formula  system  theory  remark  work function (5.2 per nm²) [eV]  mean Bader charge per adsorbate (5.2 per nm²) [e]  work function (5.9 per nm²) [eV]  mean Bader charge per adsorbate (5.9 per nm²) [e]
adlayer of dmap on Si-terminated NiSi2(111)  1.54 nm² cell, dmap: 1-dimethylamino-2-propoxide  rev-vdW-DF2  the surface itself rearranges; a forced packing, past saturation  2.99  -0.83  2.23  -0.83